DFT results

m-HfO$_{2}$, W substituting for Hf adjacent to Sn substituting for Hf, charge 0, spin 1, about C1 symmetry, nucleus: Hf with 7 O at 2.05 to 2.25 Å, 3.42 Å from the atom with the most spin | PBEsol on HSE06 geometries (remark: hardly checked against measurements for such a metal; the isotropic part lacks core polarization) | ¹⁷⁷Hf isotropic hyperfine parameter a$_{iso}$: 9.64 MHz | ¹⁷⁷Hf anisotropic hyperfine parameter b (A∥ = a + 2b): 0.33 MHz